Calculated properties

At the r2SCAN level, Tb2Tc3Ga in P6_3/mmc shows an E_f of -0.36 eV/atom.